crystal  space group  system  method  remark  ΔE_sub [eV]
Cu2SiS3  Cmc21  Bi substituting for Si, 1 in 6  r2SCAN+SOC  doubtful: it includes the strain energy of another functional's geometry  2.49
Ba4Ca5  I4/mmm  Sr_Ba, 1/12 substitution  HSE06  -  -0.02
stannite Cu2ZnSiTe4  -  Co_Zn, 1/4 substitution  r2SCAN  -  1.03
In4NAs3  Amm2  Ge_As (site 1 of 2), 1/12 substitution  WC  doubtful: it includes the strain energy of another functional's geometry  1.05
LaYPd6  P4/mmm  Ca_Y, 1/4 substitution  PET-OMAD-S (machine-learned potential)  -  1.51
Ba2Bi2Se5  P-3m1  Te_Se (next to 3 Bi), 1/20 substitution  SCAN  doubtful: it includes the strain energy of another functional's geometry  0.13
PdGeS2Se  C2/m  Te_S (2-fold site), 1/12 substitution  vdW-DF2  doubtful: it includes the strain energy of another functional's geometry  0.73
FeCo2Ni2  I4mm  Ru_Co (next to 8 Co and 4 Fe), 1/18 substitution  MACE-MPA-0 (machine-learned potential)  -  0.67